Calculated properties

- triclinic Bi2CsBr7 (No. 2), Pb atom occupying a Bi lattice site (PbBi) (site 2 of 2), 1 in every 8 substituted: MS0 (remark: doubtful: it includes the strain energy of another functional's geometry) substitution energy E_sub 0.72 eV
- tetragonal Zr3GeO8 (No. 121), Pb atom occupying a Ge lattice site (PbGe), 1 in every 4 substituted: LDA (remark: doubtful: it includes the strain energy of another functional's geometry) substitution energy E_sub 3.49 eV
- tetragonal ZnMgSe2 (No. 122), Sb atom occupying a Mg lattice site (SbMg), 1 in every 8 substituted: PBEsol substitution energy E_sub 4.04 eV
- monoclinic SiO2 (silica) (No. 14), Ge atom occupying a Si lattice site (GeSi) (site 3 of 4), 1 in every 16 substituted: PBEsol substitution energy E_sub 3.74 eV